Calculated properties

B2GP-PLYP-D3(BJ)//ωB97X-D3(BJ) gives the gas-phase dissociative ionization e⁻ + CoCl2 → CoCl + Cl⁺ + 2 e⁻ (remark: not checked against measurements; spin-contaminated; an electronic state is unsure) a thermochemical threshold at 0 K of 17.48 eV. DFT-PBEsol predicts that the band of the C-H stretch of CH bonded to three Si (one mode per cell) at the reacting site after the step SiH4(g) → SiH3* + H* (at an atom of a step's edge and the lower terrace's nearest (bare Si and bare C); with very narrow terraces) on otherwise H-covered 4H-SiC(000-1) with bilayer steps (2.6 nm² cell) (remark: not checked against measurements; the product may have lower forms; rough, from few k-points) has an integrated IR absorption intensity per cell, summed over both in-plane polarisations of 5.9 km/mol. scalar-relativistic r2SCAN predicts that an isolated Mn⁰–Cs⁰ atom pair (lowest electronic state found, spin-unrestricted) has an expectation value of the S² operator with the atoms 0.3 Å apart of 0.00, an expectation value of the S² operator with the atoms 0.35 Å apart of 2.01, an expectation value of the S² operator with the atoms 0.4 Å apart of 2.01, an expectation value of the S² operator with the atoms 0.45 Å apart of 0.00, an expectation value of the S² operator with the atoms 0.5 Å apart of 0.00 and an expectation value of the S² operator with the atoms 0.6 Å apart of 0.00. HSE06 on r2SCAN+rVV10 geometries predicts that rutile TiO2 with 2 La for Ti and 1 W for Ti in 8 formula units (lowest arrangement found, stress-free, space group P1) (remark: not checked against measurements; the rutile cell is partly reconstructed) has a calculated bandgap energy of 4.29 eV. detailed balance with unit sticking on optB88-vdW//rev-vdW-DF2 gives CF2O/Co(0001) (remark: the same calculation in rev-vdW-DF2 missed its lab check on binding energies) a log10 k_des (s⁻¹) at 200 °C of 11.3, a log10 k_des (s⁻¹) at 300 °C of 12.2 and a log10 k_des (s⁻¹) at 400 °C of 12.8. LAK on r2SCAN geometries predicts that an In atom (neighbours O at 2.08, 2.09, 2.15, 2.28 and 2.31 Å; H at 2.03 Å; nearest metal In at 3.05 Å; 2.03 Å from the defect) with the most spin in its sphere at an O vacancy holding two H (charge +1; as H2; the missing O was bonded to 2 In, 1 Ga and 1 Zn; nearest metals Zn at 2.3 Å, In at 2.3 Å, In at 2.5 Å, Ga at 2.5 Å and In at 3.3 Å) in amorphous In-Ga-Zn oxide (In:Ga:Zn = 1:2:1) (remark: a learned potential made the glass; this form is never the stable one in HSE06) has an integrated s spin density within the atom's PAW sphere of 0.046 electrons, a p component of the local spin magnetization in the PAW sphere of 0.042 electrons and a d-projected spin population within the atomic PAW sphere of 0.014 electrons. DFT-r2SCAN predicts that Cl at the Mo(110)/Ti(0001) coincidence interface (one solute atom per 1.05 nm², matched at 15:14 surface cells, rotated by 0.4°, Ti strained by 1.4% and -0.6%) (remark: not checked against measurements; an idealized interface, with no sites tried inside the Ti; the partner has distorted; a lower, rearranged form isn't counted; the host has moments that may be an artifact) has a free-surface segregation energy of a solute from a substitutional site in bulk Mo to the Mo fracture surface (negative if bound) of -6.29 eV. r2SCAN-D4//ωB97X-D3(BJ) predicts that the gas-phase dissociative ionization e⁻ + (CF3)2C=CH2 → CF3CCH2⁺ + CF3 + 2 e⁻ (parent molecule: hexafluoroisobutene) has a thermochemical threshold at 0 K of 13.46 eV. HSE06+rVV10 on r2SCAN+rVV10 geometries predicts that one Sn atom on free-standing monolayer 1H-WSe2 with a vacancy of one W and all its six Se neighbours (remark: the same calculation in r2SCAN+rVV10 missed its lab check; the empty opening is metastable) has an E_sheet + E_free atom − E_sheet+atom at the most stable site of 7.32 eV and a ΔE at the most stable site, relative to an adatom on the defect-free sheet of -6.33 eV. PBEsol on HSE06 geometries gives the complex formed by a Ge-for-Al substitution and the Al vacancy in alpha-alumina (R-3c) (charge -1, spin 1/2, about C1 symmetry, nucleus: Al with 6 O at 1.83 to 1.96 Å, 1.87 Å from the atom with the most spin) (remark: the isotropic part lacks core polarization) an isotropic hyperfine parameter a for ²⁷Al of -18.8 MHz and a ²⁷Al dipolar hyperfine coupling b (A∥ = a_iso + 2b) of 0.92 MHz. RPBE gives cubic Ir (iridium) (Fm-3m) (in shear on (110) along [001], other stresses relaxed) a true (Cauchy) shear stress when sheared by 1.4% of 3.45 GPa, a true (Cauchy) shear stress when sheared by 3.5% of 8.54 GPa, a true (Cauchy) shear stress when sheared by 7% of 16.6 GPa and a true (Cauchy) shear stress when sheared by 10.5% of 24.0 GPa. r2SCAN with HSE06 band edges gives H at an interstitial site in tetragonal barium titanate (remark: the perfect host is probably unstable at 0 K; a lower state may be missing) a most positive thermodynamically stable charge state of 1 e and a q_min (lowest stable charge state) of 0.00 e.